Relaxed structures from a DFT study of AlEt3 adsorbed on fluorinated anatase TiO2(101), with 5.2 terminal F and 5.2 bridging F per nm²

They can include metastable forms and reference structures, such as a clean host or a free molecule. Learned potentials proposed many of the starting structures, and made any amorphous part.

A slab (AlC6F24H15O84Ti48), relaxed in r2SCAN+rVV10 with the first 42 atoms held:
178
Lattice="11.3252 0 0 0 10.2475 0 0 0 36" pbc="T T F"
F 3.767 3.546 5.002
F 7.538 3.544 5.002
F 11.314 3.545 5
F 1.879 8.669 5.002
F 5.65 8.667 5.001
F 9.429 8.669 5.001
F 3.764 1.224 6.089
F 7.542 1.224 6.09
F 11.317 1.224 6.089
F 1.877 6.347 6.089
F 5.652 6.347 6.089
F 9.429 6.348 6.089
Ti 3.766 3.128 6.697
Ti 7.542 3.128 6.697
Ti 11.317 3.127 6.695
Ti 1.878 8.25 6.697
Ti 5.652 8.25 6.696
Ti 9.428 8.251 6.696
O 1.878 3.411 6.979
O 5.653 3.412 6.982
O 9.428 3.411 6.98
O 3.765 8.535 6.982
O 7.541 8.535 6.98
O 11.316 8.536 6.98
O 3.765 4.921 7.495
O 7.541 4.921 7.494
O 11.316 4.92 7.494
O 1.878 10.044 7.495
O 5.653 10.044 7.493
O 9.428 10.045 7.494
Ti 3.766 0.142 7.724
Ti 7.541 0.141 7.724
Ti 11.317 0.142 7.724
Ti 1.879 5.265 7.725
Ti 5.654 5.265 7.725
Ti 9.43 5.266 7.725
O 3.767 1.957 8.402
O 7.542 1.957 8.403
O 11.316 1.958 8.403
O 1.879 7.081 8.402
O 5.655 7.081 8.403
O 9.43 7.081 8.403
O 1.878 4.924 9.571
O 5.653 4.924 9.571
O 9.429 4.924 9.57
O 3.766 10.048 9.571
O 7.54 10.047 9.571
O 11.316 10.048 9.571
Ti 3.767 1.676 10.265
Ti 7.54 1.677 10.265
Ti 11.316 1.682 10.267
Ti 1.88 6.801 10.266
Ti 5.653 6.8 10.266
Ti 9.427 6.801 10.266
O 1.879 2.024 10.465
O 5.653 2.023 10.465
O 9.428 2.023 10.466
O 3.766 7.147 10.463
O 7.541 7.147 10.464
O 11.316 7.148 10.464
O 3.766 3.507 11.037
O 7.54 3.507 11.036
O 11.316 3.507 11.037
O 1.878 8.63 11.037
O 5.653 8.63 11.039
O 9.429 8.63 11.038
Ti 1.881 3.858 11.216
Ti 5.653 3.858 11.218
Ti 9.426 3.857 11.215
Ti 3.767 8.981 11.216
Ti 7.54 8.981 11.216
Ti 11.316 8.984 11.201
O 3.765 0.59 11.911
O 7.541 0.59 11.91
O 11.318 0.59 11.911
O 1.881 5.713 11.91
O 5.653 5.714 11.91
O 9.426 5.713 11.909
O 1.878 3.555 13.106
O 5.654 3.555 13.104
O 9.427 3.554 13.102
O 3.764 8.678 13.105
O 7.54 8.679 13.104
O 11.317 8.677 13.101
Ti 3.768 0.285 13.775
Ti 7.539 0.287 13.774
Ti 11.316 0.297 13.776
Ti 1.882 5.41 13.774
Ti 5.653 5.41 13.776
Ti 9.424 5.409 13.774
O 1.879 0.639 13.981
O 5.653 0.64 13.976
O 9.429 0.641 13.973
O 3.766 5.765 13.972
O 7.54 5.767 13.971
O 11.316 5.767 13.965
O 3.766 2.12 14.556
O 7.54 2.12 14.556
O 11.316 2.12 14.555
O 1.877 7.243 14.558
O 5.653 7.242 14.563
O 9.429 7.242 14.559
Ti 1.882 2.464 14.741
Ti 5.653 2.465 14.744
Ti 9.425 2.465 14.739
Ti 3.767 7.587 14.741
Ti 7.54 7.589 14.738
Ti 11.315 7.595 14.692
O 9.424 4.349 15.434
O 1.882 4.354 15.441
O 5.654 4.351 15.438
O 3.769 9.471 15.438
O 7.547 9.475 15.438
O 11.31 9.465 15.438
O 1.878 2.196 16.625
O 5.651 2.196 16.624
O 9.427 2.195 16.623
O 3.757 7.314 16.631
O 7.54 7.319 16.625
O 11.322 7.296 16.617
Ti 1.888 4.023 17.261
Ti 5.651 4.029 17.262
Ti 9.416 4.033 17.259
Ti 3.772 9.15 17.26
Ti 7.537 9.156 17.26
Ti 11.318 9.191 17.266
O 3.764 4.384 17.506
O 7.538 4.371 17.511
O 11.318 4.387 17.495
O 1.883 9.497 17.509
O 5.654 9.499 17.512
O 9.429 9.487 17.535
O 3.768 0.758 18.049
O 7.542 0.762 18.039
O 11.318 0.753 18.034
O 9.426 5.886 18.025
O 1.87 5.87 18.101
O 5.655 5.876 18.062
Ti 11.313 6.206 18.172
Ti 1.896 1.035 18.327
Ti 5.656 1.043 18.327
Ti 9.418 1.048 18.316
Ti 3.768 6.171 18.328
Ti 7.533 6.171 18.313
F 1.904 2.938 18.923
F 5.646 2.942 18.924
F 9.436 2.957 18.919
F 0.027 8.061 18.906
F 3.769 8.071 18.929
F 7.512 8.072 18.921
F 1.873 0.588 20.023
F 5.663 0.616 20.027
F 9.423 0.657 20.026
F 3.785 5.75 20.038
F 7.599 5.764 20.027
F 11.191 5.756 20.05
H 0.184 2.728 20.624
H 9.378 8.126 20.566
H 1.738 7.821 20.861
C 9.665 8.329 21.598
H 10.616 8.868 21.578
C 0.128 2.694 21.713
H 9.503 3.619 21.843
H 2.136 5.484 21.87
Al 11.022 5.629 21.866
C 1.94 7.654 21.923
H 11.128 1.685 21.98
H 8.922 9.037 21.991
H 1.15 2.813 22.083
H 3.016 7.833 22.055
C 10.512 3.781 22.245
C 1.56 6.27 22.376
H 8.789 6.49 22.365
C 9.718 7.074 22.428
H 1.418 8.429 22.487
H 10.4 3.678 23.333
H 1.626 6.133 23.459
H 9.945 7.268 23.48

A slab (AlC6F24H15O84Ti48), relaxed in r2SCAN+rVV10 with the first 42 atoms held:
178
Lattice="11.3252 0 0 0 10.2475 0 0 0 36" pbc="T T F"
F 3.767 3.546 5.002
F 7.538 3.544 5.002
F 11.314 3.545 5
F 1.879 8.669 5.002
F 5.65 8.667 5.001
F 9.429 8.669 5.001
F 3.764 1.224 6.089
F 7.542 1.224 6.09
F 11.317 1.224 6.089
F 1.877 6.347 6.089
F 5.652 6.347 6.089
F 9.429 6.348 6.089
Ti 3.766 3.128 6.697
Ti 7.542 3.128 6.697
Ti 11.317 3.127 6.695
Ti 1.878 8.25 6.697
Ti 5.652 8.25 6.696
Ti 9.428 8.251 6.696
O 1.878 3.411 6.979
O 5.653 3.412 6.982
O 9.428 3.411 6.98
O 3.765 8.535 6.982
O 7.541 8.535 6.98
O 11.316 8.536 6.98
O 3.765 4.921 7.495
O 7.541 4.921 7.494
O 11.316 4.92 7.494
O 1.878 10.044 7.495
O 5.653 10.044 7.493
O 9.428 10.045 7.494
Ti 3.766 0.142 7.724
Ti 7.541 0.141 7.724
Ti 11.317 0.142 7.724
Ti 1.879 5.265 7.725
Ti 5.654 5.265 7.725
Ti 9.43 5.266 7.725
O 3.767 1.957 8.402
O 7.542 1.957 8.403
O 11.316 1.958 8.403
O 1.879 7.081 8.402
O 5.655 7.081 8.403
O 9.43 7.081 8.403
O 1.878 4.924 9.571
O 5.653 4.923 9.571
O 9.429 4.923 9.571
O 3.766 10.048 9.571
O 7.54 10.047 9.57
O 11.316 10.048 9.571
Ti 3.765 1.677 10.265
Ti 7.541 1.683 10.267
Ti 11.317 1.677 10.265
Ti 1.879 6.799 10.266
Ti 5.652 6.8 10.266
Ti 9.43 6.8 10.266
O 1.879 2.023 10.465
O 5.653 2.023 10.465
O 9.429 2.023 10.465
O 3.766 7.147 10.463
O 7.541 7.147 10.464
O 11.316 7.146 10.464
O 3.766 3.507 11.037
O 7.541 3.507 11.036
O 11.317 3.507 11.038
O 1.879 8.63 11.038
O 5.654 8.63 11.038
O 9.429 8.63 11.037
Ti 1.879 3.858 11.219
Ti 5.651 3.857 11.217
Ti 9.431 3.857 11.216
Ti 3.765 8.981 11.215
Ti 7.541 8.984 11.199
Ti 11.317 8.981 11.216
O 3.766 0.59 11.911
O 7.542 0.59 11.91
O 11.317 0.589 11.911
O 1.879 5.713 11.911
O 5.651 5.713 11.91
O 9.432 5.713 11.91
O 1.879 3.554 13.105
O 5.653 3.553 13.104
O 9.428 3.553 13.104
O 3.764 8.678 13.104
O 7.542 8.678 13.097
O 11.316 8.678 13.105
Ti 3.764 0.285 13.774
Ti 7.541 0.3 13.775
Ti 11.318 0.285 13.774
Ti 1.878 5.408 13.777
Ti 5.649 5.407 13.775
Ti 9.433 5.408 13.775
O 1.879 0.638 13.976
O 5.653 0.64 13.975
O 9.429 0.64 13.976
O 3.765 5.764 13.973
O 7.541 5.764 13.966
O 11.317 5.764 13.973
O 3.765 2.119 14.556
O 7.541 2.119 14.558
O 11.317 2.119 14.555
O 1.878 7.241 14.562
O 5.654 7.242 14.555
O 9.428 7.242 14.555
Ti 1.878 2.463 14.746
Ti 5.649 2.463 14.743
Ti 9.434 2.463 14.741
Ti 3.765 7.587 14.739
Ti 7.541 7.596 14.684
Ti 11.318 7.587 14.74
O 1.878 4.348 15.441
O 5.647 4.348 15.437
O 9.437 4.349 15.438
O 3.768 9.473 15.439
O 7.541 9.467 15.434
O 11.315 9.473 15.439
O 1.877 2.19 16.626
O 5.647 2.191 16.625
O 9.435 2.191 16.625
O 3.765 7.316 16.626
O 7.543 7.301 16.606
O 11.313 7.316 16.628
Ti 1.877 4.022 17.265
Ti 5.642 4.023 17.261
Ti 9.442 4.021 17.26
Ti 3.762 9.152 17.261
Ti 7.541 9.194 17.262
Ti 11.32 9.151 17.261
O 3.765 4.367 17.515
O 7.543 4.385 17.481
O 11.317 4.369 17.517
O 1.879 9.498 17.514
O 5.651 9.492 17.52
O 9.432 9.492 17.521
O 7.541 0.754 18.026
O 5.654 5.878 18.044
O 3.767 0.758 18.052
O 11.315 0.757 18.058
O 1.879 5.872 18.061
O 9.428 5.876 18.055
Ti 7.545 6.203 18.149
Ti 1.879 1.038 18.335
Ti 5.642 1.039 18.329
Ti 9.441 1.037 18.33
Ti 3.762 6.166 18.316
Ti 11.322 6.167 18.325
F 1.88 2.936 18.929
F 5.669 2.943 18.926
F 9.417 2.941 18.926
F 0.005 8.067 18.926
F 3.757 8.067 18.924
F 7.545 8.062 18.897
F 1.882 0.607 20.033
F 5.666 0.612 20.03
F 9.404 0.613 20.032
F 3.798 5.752 20.028
F 7.52 5.763 20.016
F 11.296 5.752 20.034
H 5.586 7.701 20.731
H 9.422 7.843 20.761
H 7.609 3.085 20.875
H 5.453 4.134 21.75
Al 7.104 6.016 21.782
C 5.953 7.674 21.764
C 7.34 3.085 21.935
C 9.498 7.825 21.85
H 6.568 8.562 21.923
H 6.885 2.112 22.145
H 9.512 5.658 22.12
H 10.565 7.949 22.08
H 8.983 8.709 22.231
C 6.408 4.255 22.281
C 8.961 6.55 22.446
H 8.276 3.132 22.497
H 4.215 6.659 22.591
H 4.134 8.414 22.672
C 4.814 7.556 22.758
H 6.148 4.225 23.346
H 8.895 6.566 23.537
H 5.168 7.539 23.792

A slab (AlC6F24H15O84Ti48), relaxed in r2SCAN+rVV10 with the first 42 atoms held:
178
Lattice="11.3252 0 0 0 10.2475 0 0 0 36" pbc="T T F"
F 3.767 3.546 5.002
F 7.538 3.544 5.002
F 11.314 3.545 5
F 1.879 8.669 5.002
F 5.65 8.667 5.001
F 9.429 8.669 5.001
F 3.764 1.224 6.089
F 7.542 1.224 6.09
F 11.317 1.224 6.089
F 1.877 6.347 6.089
F 5.652 6.347 6.089
F 9.429 6.348 6.089
Ti 3.766 3.128 6.697
Ti 7.542 3.128 6.697
Ti 11.317 3.127 6.695
Ti 1.878 8.25 6.697
Ti 5.652 8.25 6.696
Ti 9.428 8.251 6.696
O 1.878 3.411 6.979
O 5.653 3.412 6.982
O 9.428 3.411 6.98
O 3.765 8.535 6.982
O 7.541 8.535 6.98
O 11.316 8.536 6.98
O 3.765 4.921 7.495
O 7.541 4.921 7.494
O 11.316 4.92 7.494
O 1.878 10.044 7.495
O 5.653 10.044 7.493
O 9.428 10.045 7.494
Ti 3.766 0.142 7.724
Ti 7.541 0.141 7.724
Ti 11.317 0.142 7.724
Ti 1.879 5.265 7.725
Ti 5.654 5.265 7.725
Ti 9.43 5.266 7.725
O 3.767 1.957 8.402
O 7.542 1.957 8.403
O 11.316 1.958 8.403
O 1.879 7.081 8.402
O 5.655 7.081 8.403
O 9.43 7.081 8.403
O 1.878 4.924 9.571
O 5.653 4.924 9.571
O 9.429 4.924 9.571
O 3.766 10.048 9.571
O 7.541 10.047 9.571
O 11.316 10.048 9.571
Ti 3.765 1.676 10.266
Ti 7.543 1.677 10.265
Ti 11.316 1.676 10.265
Ti 1.878 6.801 10.265
Ti 5.654 6.808 10.268
Ti 9.43 6.8 10.266
O 1.879 2.023 10.463
O 5.654 2.024 10.463
O 9.429 2.023 10.464
O 3.766 7.147 10.464
O 7.542 7.147 10.465
O 11.317 7.147 10.465
O 3.766 3.506 11.037
O 7.541 3.506 11.037
O 11.316 3.506 11.038
O 1.878 8.631 11.037
O 5.654 8.631 11.037
O 9.429 8.631 11.038
Ti 1.878 3.857 11.216
Ti 5.654 3.861 11.199
Ti 9.43 3.857 11.216
Ti 3.764 8.982 11.216
Ti 7.544 8.981 11.216
Ti 11.316 8.983 11.219
O 3.764 0.589 11.91
O 7.544 0.589 11.91
O 11.317 0.59 11.911
O 1.879 5.714 11.911
O 5.654 5.715 11.91
O 9.429 5.713 11.911
O 1.877 3.555 13.105
O 5.655 3.555 13.098
O 9.429 3.555 13.105
O 3.766 8.677 13.104
O 7.541 8.677 13.104
O 11.317 8.679 13.106
Ti 3.762 0.284 13.775
Ti 7.546 0.285 13.774
Ti 11.316 0.285 13.777
Ti 1.877 5.41 13.774
Ti 5.654 5.425 13.775
Ti 9.431 5.409 13.774
O 1.878 0.641 13.973
O 5.654 0.641 13.966
O 9.43 0.641 13.973
O 3.766 5.765 13.975
O 7.542 5.765 13.976
O 11.317 5.763 13.976
O 3.767 2.119 14.555
O 7.541 2.119 14.555
O 11.316 2.119 14.562
O 1.878 7.244 14.556
O 5.654 7.244 14.558
O 9.43 7.244 14.556
Ti 1.878 2.464 14.739
Ti 5.654 2.473 14.685
Ti 9.43 2.464 14.741
Ti 3.762 7.588 14.743
Ti 7.546 7.587 14.741
Ti 11.316 7.588 14.746
O 1.881 4.35 15.439
O 5.654 4.344 15.433
O 9.428 4.35 15.44
O 3.76 9.473 15.437
O 7.55 9.473 15.438
O 11.316 9.473 15.441
O 1.878 2.193 16.627
O 5.655 2.178 16.606
O 9.426 2.193 16.628
O 3.76 7.317 16.625
O 7.548 7.316 16.626
O 11.315 7.315 16.627
Ti 1.875 4.03 17.261
Ti 9.433 4.028 17.261
Ti 5.654 4.072 17.262
Ti 3.754 9.148 17.262
Ti 7.555 9.146 17.26
Ti 11.315 9.146 17.265
O 3.764 4.369 17.521
O 7.544 4.37 17.521
O 11.317 4.376 17.514
O 1.878 9.493 17.515
O 5.655 9.51 17.482
O 9.43 9.493 17.518
O 3.767 0.755 18.044
O 5.654 5.879 18.026
O 11.317 0.749 18.062
O 7.541 0.754 18.055
Ti 5.658 1.081 18.148
O 1.88 5.883 18.053
O 9.428 5.882 18.059
Ti 1.874 1.044 18.316
Ti 9.435 1.045 18.325
Ti 3.755 6.164 18.329
Ti 7.554 6.163 18.33
Ti 11.317 6.163 18.335
F 1.869 2.945 18.924
F 5.658 2.94 18.897
F 9.444 2.945 18.926
F 3.782 8.068 18.926
F 7.529 8.066 18.926
F 11.318 8.061 18.929
F 1.911 0.631 20.029
F 5.634 0.644 20.017
F 9.408 0.63 20.035
F 3.779 5.738 20.03
F 7.516 5.738 20.032
F 11.321 5.732 20.034
H 3.697 2.588 20.719
H 7.537 2.733 20.758
H 5.709 8.222 20.88
Al 5.216 0.91 21.78
C 4.069 2.571 21.75
C 7.611 2.718 21.848
H 3.56 9.28 21.759
H 4.688 3.459 21.897
C 5.444 8.226 21.941
H 7.623 0.552 22.125
H 8.679 2.84 22.078
H 7.098 3.603 22.226
H 4.987 7.256 22.155
C 4.517 9.4 22.287
C 7.073 1.445 22.446
H 6.383 8.272 22.5
H 2.332 1.57 22.598
H 2.257 3.326 22.66
C 2.935 2.467 22.752
H 4.26 9.373 23.353
H 7.004 1.466 23.537
H 3.294 2.46 23.784

A slab (AlC6F24H15O84Ti48), relaxed in r2SCAN+rVV10 with the first 42 atoms held:
178
Lattice="11.3252 0 0 0 10.2475 0 0 0 36" pbc="T T F"
F 3.767 3.546 5.002
F 7.538 3.544 5.002
F 11.314 3.545 5
F 1.879 8.669 5.002
F 5.65 8.667 5.001
F 9.429 8.669 5.001
F 3.764 1.224 6.089
F 7.542 1.224 6.09
F 11.317 1.224 6.089
F 1.877 6.347 6.089
F 5.652 6.347 6.089
F 9.429 6.348 6.089
Ti 3.766 3.128 6.697
Ti 7.542 3.128 6.697
Ti 11.317 3.127 6.695
Ti 1.878 8.25 6.697
Ti 5.652 8.25 6.696
Ti 9.428 8.251 6.696
O 1.878 3.411 6.979
O 5.653 3.412 6.982
O 9.428 3.411 6.98
O 3.765 8.535 6.982
O 7.541 8.535 6.98
O 11.316 8.536 6.98
O 3.765 4.921 7.495
O 7.541 4.921 7.494
O 11.316 4.92 7.494
O 1.878 10.044 7.495
O 5.653 10.044 7.493
O 9.428 10.045 7.494
Ti 3.766 0.142 7.724
Ti 7.541 0.141 7.724
Ti 11.317 0.142 7.724
Ti 1.879 5.265 7.725
Ti 5.654 5.265 7.725
Ti 9.43 5.266 7.725
O 3.767 1.957 8.402
O 7.542 1.957 8.403
O 11.316 1.958 8.403
O 1.879 7.081 8.402
O 5.655 7.081 8.403
O 9.43 7.081 8.403
O 1.881 4.924 9.576
O 5.654 4.923 9.577
O 9.427 4.924 9.575
O 3.768 10.045 9.575
O 7.539 10.044 9.574
O 11.316 10.043 9.57
Ti 3.77 1.673 10.268
Ti 7.538 1.674 10.267
Ti 11.317 1.684 10.262
Ti 1.887 6.805 10.268
Ti 5.654 6.795 10.268
Ti 9.422 6.805 10.269
O 1.88 2.026 10.465
O 5.654 2.026 10.462
O 9.429 2.025 10.465
O 3.768 7.147 10.462
O 7.54 7.146 10.463
O 11.317 7.148 10.457
O 11.317 3.504 11.046
O 1.881 8.627 11.049
O 9.428 8.627 11.049
O 3.766 3.503 11.055
O 7.542 3.503 11.054
O 5.654 8.623 11.061
Ti 1.882 3.862 11.193
Ti 5.654 3.858 11.217
Ti 9.426 3.862 11.193
Ti 3.771 8.984 11.213
Ti 7.538 8.983 11.212
Ti 11.317 8.97 11.185
O 3.776 0.584 11.915
O 7.532 0.584 11.914
O 11.318 0.582 11.903
O 1.877 5.72 11.924
O 5.654 5.713 11.923
O 9.432 5.72 11.923
O 5.654 3.549 13.12
O 1.874 3.555 13.108
O 9.435 3.555 13.107
O 11.318 8.648 13.111
O 3.755 8.666 13.125
O 7.554 8.666 13.123
Ti 11.318 0.306 13.744
Ti 3.776 0.271 13.778
Ti 7.533 0.271 13.777
Ti 1.887 5.419 13.782
Ti 5.654 5.398 13.782
Ti 9.424 5.419 13.781
O 1.882 0.64 13.955
O 5.654 0.629 13.978
O 9.427 0.64 13.954
O 3.765 5.768 13.988
O 7.544 5.767 13.987
O 11.318 5.774 13.994
O 3.771 2.111 14.566
O 7.538 2.112 14.565
O 11.317 2.101 14.587
O 1.873 7.229 14.634
O 5.654 7.235 14.589
O 9.437 7.229 14.632
Ti 1.891 2.464 14.664
Ti 5.654 2.455 14.736
Ti 9.418 2.464 14.662
Ti 3.776 7.592 14.747
Ti 7.533 7.591 14.744
Ti 11.318 7.599 14.694
O 11.318 9.48 15.403
O 1.877 4.327 15.454
O 5.654 4.33 15.46
O 9.435 4.326 15.451
O 3.781 9.477 15.468
O 7.528 9.477 15.465
O 1.952 2.146 16.62
O 9.358 2.146 16.617
O 5.655 2.154 16.669
O 3.794 7.317 16.667
O 7.516 7.316 16.66
O 11.319 7.387 16.799
Ti 11.317 9.25 17.187
Ti 1.933 4.027 17.262
Ti 5.655 3.964 17.267
Ti 9.38 4.027 17.259
Ti 3.784 9.127 17.281
Ti 7.526 9.128 17.276
O 3.784 4.339 17.534
O 7.528 4.338 17.529
O 11.319 4.304 17.539
O 1.888 9.53 17.477
O 9.421 9.53 17.473
O 5.655 9.507 17.559
O 11.317 0.825 17.927
O 1.895 5.83 18.014
O 9.418 5.83 18.005
Ti 1.905 1.101 18.15
Ti 9.404 1.101 18.146
O 5.656 5.856 18.106
O 3.75 0.722 18.221
O 7.56 0.722 18.218
Ti 11.319 6.073 18.189
Ti 3.792 6.158 18.341
Ti 7.521 6.155 18.334
Ti 5.655 1.036 18.412
F 9.42 2.885 18.948
F 1.89 2.885 18.951
F 5.657 2.925 18.979
F 3.71 8.047 18.966
F 7.604 8.042 18.955
F 11.314 8.619 19.206
F 11.313 6.143 19.947
F 3.715 5.729 20.043
F 7.607 5.721 20.035
F 1.393 0.47 20.059
F 9.907 0.472 20.058
F 5.66 0.621 20.121
Al 11.311 9.777 20.526
H 5.798 7.501 20.928
H 7.746 9.019 21.305
H 5.257 8.983 21.706
C 5.875 8.095 21.84
C 7.325 8.454 22.146
H 7.909 7.531 22.222
C 11.304 9.145 22.335
H 7.503 0.982 22.483
H 0.858 8.511 22.497
H 10.441 8.482 22.466
H 5.446 7.5 22.651
H 5.918 0.492 23.059
H 10.387 0.668 23.247
C 6.984 0.46 23.291
H 0.821 0.677 23.297
C 11.267 0.033 23.372
C 7.491 9.276 23.423
H 8.549 9.298 23.705
H 7.14 1.026 24.211
H 6.971 8.772 24.246
H 11.239 9.891 24.392

A slab (AlC6F24H15O84Ti48), relaxed in r2SCAN+rVV10 with the first 42 atoms held:
178
Lattice="11.3252 0 0 0 10.2475 0 0 0 36" pbc="T T F"
F 3.767 3.546 5.002
F 7.538 3.544 5.002
F 11.314 3.545 5
F 1.879 8.669 5.002
F 5.65 8.667 5.001
F 9.429 8.669 5.001
F 3.764 1.224 6.089
F 7.542 1.224 6.09
F 11.317 1.224 6.089
F 1.877 6.347 6.089
F 5.652 6.347 6.089
F 9.429 6.348 6.089
Ti 3.766 3.128 6.697
Ti 7.542 3.128 6.697
Ti 11.317 3.127 6.695
Ti 1.878 8.25 6.697
Ti 5.652 8.25 6.696
Ti 9.428 8.251 6.696
O 1.878 3.411 6.979
O 5.653 3.412 6.982
O 9.428 3.411 6.98
O 3.765 8.535 6.982
O 7.541 8.535 6.98
O 11.316 8.536 6.98
O 3.765 4.921 7.495
O 7.541 4.921 7.494
O 11.316 4.92 7.494
O 1.878 10.044 7.495
O 5.653 10.044 7.493
O 9.428 10.045 7.494
Ti 3.766 0.142 7.724
Ti 7.541 0.141 7.724
Ti 11.317 0.142 7.724
Ti 1.879 5.265 7.725
Ti 5.654 5.265 7.725
Ti 9.43 5.266 7.725
O 3.767 1.957 8.402
O 7.542 1.957 8.403
O 11.316 1.958 8.403
O 1.879 7.081 8.402
O 5.655 7.081 8.403
O 9.43 7.081 8.403
O 1.879 4.923 9.572
O 5.653 4.923 9.573
O 9.429 4.923 9.571
O 3.767 10.048 9.573
O 7.54 10.047 9.573
O 11.316 10.048 9.571
Ti 3.768 1.675 10.266
Ti 7.539 1.675 10.265
Ti 11.317 1.685 10.268
Ti 1.881 6.801 10.266
Ti 5.654 6.8 10.267
Ti 9.427 6.801 10.266
O 1.88 2.024 10.463
O 5.653 2.023 10.465
O 9.428 2.023 10.464
O 3.767 7.148 10.462
O 7.541 7.148 10.463
O 11.317 7.149 10.462
O 3.767 3.505 11.043
O 7.54 3.505 11.041
O 11.317 3.506 11.041
O 1.879 8.629 11.043
O 5.654 8.628 11.045
O 9.429 8.629 11.043
Ti 1.882 3.858 11.212
Ti 5.654 3.859 11.216
Ti 9.426 3.857 11.211
Ti 3.768 8.981 11.214
Ti 7.54 8.981 11.214
Ti 11.317 8.986 11.192
O 3.766 0.589 11.915
O 7.54 0.589 11.914
O 11.319 0.592 11.913
O 1.883 5.713 11.911
O 5.654 5.713 11.913
O 9.426 5.713 11.909
O 1.879 3.552 13.109
O 5.654 3.553 13.112
O 9.428 3.551 13.104
O 3.768 8.674 13.112
O 7.539 8.676 13.111
O 11.317 8.678 13.1
Ti 3.769 0.281 13.776
Ti 7.538 0.283 13.775
Ti 11.316 0.303 13.775
Ti 1.885 5.408 13.773
Ti 5.654 5.408 13.777
Ti 9.423 5.409 13.771
O 1.88 0.639 13.981
O 5.654 0.639 13.98
O 9.428 0.642 13.972
O 3.768 5.765 13.973
O 7.541 5.767 13.971
O 11.317 5.767 13.96
O 3.767 2.117 14.566
O 7.54 2.117 14.566
O 11.317 2.117 14.565
O 1.879 7.24 14.563
O 5.654 7.239 14.576
O 9.43 7.239 14.566
Ti 1.885 2.465 14.734
Ti 5.654 2.466 14.741
Ti 9.422 2.465 14.73
Ti 3.768 7.586 14.737
Ti 7.54 7.588 14.736
Ti 11.317 7.597 14.666
O 9.422 4.347 15.433
O 1.887 4.353 15.444
O 5.655 4.351 15.448
O 3.77 9.466 15.447
O 7.548 9.472 15.447
O 11.308 9.464 15.441
O 1.884 2.194 16.634
O 5.651 2.195 16.637
O 9.422 2.193 16.63
O 0.002 7.291 16.608
O 3.761 7.306 16.647
O 7.539 7.313 16.639
Ti 1.891 4.018 17.259
Ti 5.654 4.02 17.266
Ti 9.415 4.029 17.252
Ti 3.774 9.141 17.264
Ti 7.537 9.147 17.264
Ti 11.318 9.197 17.262
O 3.766 4.388 17.512
O 7.538 4.374 17.516
O 11.319 4.387 17.476
O 1.883 9.493 17.513
O 5.654 9.494 17.522
O 9.429 9.483 17.544
O 11.318 0.75 18.027
O 9.432 5.885 18.019
O 3.768 0.753 18.06
O 7.542 0.758 18.051
O 1.864 5.864 18.115
O 5.658 5.869 18.107
Ti 11.313 6.213 18.12
Ti 1.9 1.035 18.316
Ti 5.657 1.041 18.329
Ti 9.416 1.05 18.307
Ti 3.771 6.17 18.328
Ti 7.537 6.172 18.316
F 1.892 2.939 18.933
F 5.647 2.939 18.938
F 9.453 2.966 18.924
F 0.028 8.04 18.909
F 3.756 8.068 18.947
F 7.513 8.066 18.937
F 1.859 0.595 20.023
F 5.66 0.617 20.035
F 9.437 0.685 20.029
F 7.676 5.762 20.038
F 11.161 5.721 20.052
F 3.743 5.754 20.053
H 0.256 2.716 20.675
H 9.28 8.219 20.66
H 1.662 7.638 20.97
H 10.694 8.844 21.49
C 9.708 8.4 21.647
H 1.899 5.201 21.719
C 0.134 2.68 21.757
H 9.45 3.476 21.792
Al 10.744 5.577 21.768
H 11.168 1.657 22.007
C 1.903 7.396 22.008
H 2.993 7.52 22.089
H 9.088 9.164 22.123
H 1.122 2.85 22.194
C 10.432 3.709 22.231
C 1.553 6.002 22.372
C 9.768 7.12 22.475
H 8.755 6.709 22.605
H 1.436 8.13 22.663
H 10.285 3.643 23.316
H 1.474 5.74 23.424
H 10.129 7.327 23.49
